Hf$_{2}$SnO$_{6}$ in Pbcn, no. 60 was studied in HSE, where its theoretical direct band gap equals 5.22 eV, its density equals 8.71 g/cm^3 and its formation energy with respect to competing phases equals 31 meV per atom.
HoCoSb in F-43m, no. 216 was studied in r²SCAN (remark: 4f levels left out), where its theoretical band-gap energy equals 0.00 eV.
Within r2SCAN+rVV10, ScSbSe$_{2}$S in I4/m, no. 87 is found to have a formation enthalpy of -1.15 eV atom⁻¹.
Within r²SCAN, the (0001) face of MoO$_{2}$F$_{2}$ (molybdenum dioxydifluoride) in R32, no. 155 is found to have a surface energy σ of 0.02 J m-2.